{"compound": "C4 Ge1 Pb3", "space_group": "R3m, #160", "method": "PET-MAD-S 1.6 (machine-learned potential)", "lowest Γ-point phonon frequency excluding acoustic modes (imaginary reported as negative) [1/cm]": 26.04}
{"compound": "AlIn3P4", "space_group": "P-43m", "system": "+2% uniaxial strain along [110]", "method": "DFT (PBEsol)", "lowest Γ-point phonon frequency excluding acoustic modes (imaginary reported as negative) [1/cm]": 64.88}
{"compound": "Cd1 Hg1 S1 Se1", "space_group": "P3m1, #156", "method": "PBEsol+D3", "lowest Γ-point phonon frequency excluding acoustic modes (imaginary reported as negative) [1/cm]": 28.62}
{"compound": "Al3 As2 Sb1", "space_group": "P3m1, #156", "system": "on the lattice of Ga3As2Sb", "method": "PET-MAD-S 1.6 (machine-learned potential)", "lowest Γ-point phonon frequency excluding acoustic modes (imaginary reported as negative) [1/cm]": 54.78}
{"compound": "Cd4 Mg1 Te6 Zn1", "space_group": "Cm, #8", "method": "PET-MAD-S 1.6+D3(BJ) (machine-learned potential)", "lowest Γ-point phonon frequency excluding acoustic modes (imaginary reported as negative) [1/cm]": 28.24}
{"compound": "AlB2-type titanium diboride", "space_group": "P6/mmm, #191", "system": "+1.12% shear strain between [0001] and [1-100]", "method": "DFT (PBE)", "lowest Γ-point phonon frequency excluding acoustic modes (imaginary reported as negative) [1/cm]": 500.9}
{"compound": "S5 Se1 Sn3", "space_group": "P3m1, #156", "method": "PBE+D3(BJ)", "lowest Γ-point phonon frequency excluding acoustic modes (imaginary reported as negative) [1/cm]": 23.42}
{"compound": "NbCo2Mo", "space_group": "P4mm", "method": "DFT (PBEsol)", "lowest Γ-point phonon frequency excluding acoustic modes (imaginary reported as negative) [1/cm]": 152.6}
{"compound": "K2 O6 Sb1 Ta1", "space_group": "Fm-3m, #225", "method": "DFT (PBEsol)", "lowest Γ-point phonon frequency excluding acoustic modes (imaginary reported as negative) [1/cm]": 140.0, "average ε∞": 4.555, "n_avg (long-wavelength limit, mean over directions)": 2.134, "birefringence n∥ − n⊥ relative to the optic axis": 0.000}
{"compound": "CuO (cupric oxide)", "space_group": "P42/mmc, #131", "system": "+2.4% uniaxial strain along [001], other dimensions held", "method": "DFT-LDA", "lowest Γ-point phonon frequency excluding acoustic modes (imaginary reported as negative) [1/cm]": 173.9}
{"compound": "Al5P2As3", "space_group": "R3m", "system": "-1% biaxial strain in the (0001) plane", "method": "DFT (PBE)", "lowest Γ-point phonon frequency excluding acoustic modes (imaginary reported as negative) [1/cm]": 54.33, "average ε∞": 8.884, "n_avg (long-wavelength limit, mean over directions)": 2.981, "birefringence n∥ − n⊥ relative to the optic axis": 0.017}
{"compound": "Cd1 S1 Se1 Zn1", "space_group": "Pmm2, #25", "system": "at 0.5 GPa", "method": "DFT (PBEsol)", "lowest Γ-point phonon frequency excluding acoustic modes (imaginary reported as negative) [1/cm]": 58.38}
{"compound": "Ga1 N4 Ti3", "space_group": "Pm-3m, #221", "method": "PET-OMat-S (machine-learned potential)", "lowest Γ-point phonon frequency excluding acoustic modes (imaginary reported as negative) [1/cm]": 142.3}
{"compound": "C1 Hf3 N5 Nb3", "space_group": "P2/m, #10", "method": "PET-MAD-S 1.6 (machine-learned potential)", "lowest Γ-point phonon frequency excluding acoustic modes (imaginary reported as negative) [1/cm]": -91.48}
{"compound": "C4 Si3 Sn1", "space_group": "Amm2, #38", "system": "+1.6% uniaxial strain along [100]", "method": "GFN1-xTB (tight binding)", "lowest Γ-point phonon frequency excluding acoustic modes (imaginary reported as negative) [1/cm]": 138.9}
{"compound": "B1 Ga1 In3 N5", "space_group": "R3m, #160", "method": "PET-OMat-S (machine-learned potential)", "lowest Γ-point phonon frequency excluding acoustic modes (imaginary reported as negative) [1/cm]": -221.4}
{"compound": "Hf1 O8 Si1 Sn2", "space_group": "Pm, #6", "method": "MACE-MPA-0 (machine-learned potential)", "lowest Γ-point phonon frequency excluding acoustic modes (imaginary reported as negative) [1/cm]": -146.9}
{"compound": "Al1 As6 Ga2 In3", "space_group": "Cm, #8", "method": "PET-OMAD-S (machine-learned potential)", "lowest Γ-point phonon frequency excluding acoustic modes (imaginary reported as negative) [1/cm]": 40.45}
{"compound": "Al1 Cu1 Ir1", "space_group": "Pmmm, #47", "method": "PET-OMat-S (machine-learned potential)", "lowest Γ-point phonon frequency excluding acoustic modes (imaginary reported as negative) [1/cm]": 83.49}
{"compound": "hcp Hf", "space_group": "P63/mmc", "method": "DFT (PBEsol)", "lowest Γ-point phonon frequency excluding acoustic modes (imaginary reported as negative) [1/cm]": 79.34}
{"compound": "Bi1 Li3 S3", "space_group": "R3c, #161", "method": "DFT (PBEsol)", "lowest Γ-point phonon frequency excluding acoustic modes (imaginary reported as negative) [1/cm]": 54.74, "average ε∞": 6.419}
{"compound": "B1 Co1 Pd1", "space_group": "Fmmm, #69", "method": "PET-OMat-S (machine-learned potential)", "lowest Γ-point phonon frequency excluding acoustic modes (imaginary reported as negative) [1/cm]": -170.4}
{"compound": "K1 La1 O4 Ti1", "space_group": "P4/nmm, #129", "method": "DFT (r2SCAN)", "lowest Γ-point phonon frequency excluding acoustic modes (imaginary reported as negative) [1/cm]": 61.42}
{"compound": "Hg2 S1 Se1", "space_group": "P-4m2, #115", "system": "-0.5% biaxial strain in the (001) plane", "method": "Stillinger-Weber (force field)", "lowest Γ-point phonon frequency excluding acoustic modes (imaginary reported as negative) [1/cm]": 69.78}
{"compound": "delta-titanium nitride", "system": "-0.75% biaxial strain in the (110) plane", "method": "MEAM (force field)", "lowest Γ-point phonon frequency excluding acoustic modes (imaginary reported as negative) [1/cm]": 544.5}
{"compound": "ilmenite-type lithium metaarsenate", "method": "DFT (PBEsol)", "lowest Γ-point phonon frequency excluding acoustic modes (imaginary reported as negative) [1/cm]": 197.1, "average ε∞": 3.605, "n_avg (long-wavelength limit, mean over directions)": 1.899, "birefringence n∥ − n⊥ relative to the optic axis": -0.228}
{"compound": "Ba2 P1 Sb1 Te6", "space_group": "Fm-3m, #225", "method": "MACE-MPA-0 (machine-learned potential)", "lowest Γ-point phonon frequency excluding acoustic modes (imaginary reported as negative) [1/cm]": -116.0}
{"compound": "TiIrO4", "space_group": "Cmmm", "system": "-1% uniaxial strain along [001]", "method": "MACE-MPA-0 (machine-learned potential)", "lowest Γ-point phonon frequency excluding acoustic modes (imaginary reported as negative) [1/cm]": -165.3}
{"compound": "Al2CO (aluminum monoxycarbide)", "space_group": "P-6m2, #187", "method": "SevenNet-0+D3(BJ) (machine-learned potential)", "lowest Γ-point phonon frequency excluding acoustic modes (imaginary reported as negative) [1/cm]": 278.4}
{"compound": "C1 Li2 Mg2 S1", "space_group": "P4mm, #99", "method": "PET-MAD-S 1.6 (machine-learned potential)", "lowest Γ-point phonon frequency excluding acoustic modes (imaginary reported as negative) [1/cm]": -144.6}
{"compound": "As1 Ga1 In1 Sb1", "space_group": "Pmm2, #25", "system": "on the lattice of InGaPSb", "method": "MACE-MPA-0 (machine-learned potential)", "lowest Γ-point phonon frequency excluding acoustic modes (imaginary reported as negative) [1/cm]": 45.48}
{"compound": "Ga1 In1 Se2", "system": "free-standing 2D crystal", "method": "DFT (PBEsol)", "lowest Γ-point phonon frequency excluding acoustic modes (imaginary reported as negative) [1/cm]": 44.53}